Computed values

At the SevenNet-l3i5 (machine-learned potential) level, TaNbB2 (Amm2) shows a bulk modulus B of 259 GPa.

According to PET-OMat-S (machine-learned potential), triclinic Zr₃WO₈ (P1) has a bulk modulus B of 198 GPa.

According to DFT-PBE, monoclinic YSc₂AlN₄ (P2/m) has a bulk modulus B of 187 GPa.

According to DFT-PBE, Si3Ge2Sn (Imm2) has a bulk modulus B of 68 GPa.

According to MACE-MPA-0 (machine-learned potential), Al3AsN2 (Cmc21) has a bulk modulus B of 145 GPa.

According to SevenNet-0 (machine-learned potential), Ru2PAs (Pmn21) has a bulk modulus B of 145 GPa.

At the MACE-MPA-0 (machine-learned potential) level, triclinic ZrGeSi₂N₄O₂ (P1) shows a bulk modulus B of 86 GPa.

At the MACE-MPA-0 (machine-learned potential) level, monoclinic Ti₅NbN₆ (C2/m) shows a bulk modulus B of 256 GPa.

At the PET-OMat-S (machine-learned potential) level, PdNiGeSi (Pmn21) shows a bulk modulus B of 136 GPa.

According to DFT-PBEsol, In5P3Sb2 (R3m) has a bulk modulus B of 54 GPa.

At the MACE-MPA-0 (machine-learned potential) level, KBiO3 (R-3) shows a bulk modulus B of 45 GPa.

At the DFT (LDA) level, Hg4TeS3 (P-43m) shows a bulk modulus B of 60 GPa.

According to MACE-MPA-0 (machine-learned potential), monoclinic Al₂In₂GaP₃As₂ (Pm) has a bulk modulus B of 74 GPa.

According to SevenNet-l3i5+D3(BJ) (machine-learned potential), orthorhombic RbAlHf₂S₄O₂ (Cmmm) has a bulk modulus B of 92 GPa.

At the DFT-PBEsol level, orthorhombic CdMg₂ZnS₂Se₂ (Cmm2) shows a bulk modulus B of 58 GPa.

At the PET-OMat-S (machine-learned potential) level, orthorhombic ZrSc₂N₃ (Immm) shows a bulk modulus B of 209 GPa.

At the MACE-MPA-0 (machine-learned potential) level, WGeSi (Cm) shows a bulk modulus B of 229 GPa.

At the PET-MAD-S 1.6+D3(BJ) (machine-learned potential) level, cubic ordered Ba₀.₂₅Sr₀.₇₅F₂ (Pm-3m) shows a bulk modulus B of 71 GPa.

At the DFT-PBE level, orthorhombic WRuO₄ (Cmmm) shows a bulk modulus B of 255 GPa.

According to PET-OMAD-S+D3(BJ) (machine-learned potential), rhombohedral InSbSeTe₂ (R3m) has a bulk modulus B of 47 GPa.

At the PET-OMAD-S (machine-learned potential) level, InGa3PBiSb2 (Cm) shows a bulk modulus B of 49 GPa.

According to PBE+D3, In2AlGaS6 (R3) has a bulk modulus B of 80 GPa.

According to rigid-ion Morse (force field), monoclinic ordered Si₀.₇₅Ge₀.₂₅O₂ (C2) has a bulk modulus B of 9 GPa.

At the DFT-PBEsol level, cubic perovskite SrHfO₃ shows a bulk modulus B of 176 GPa.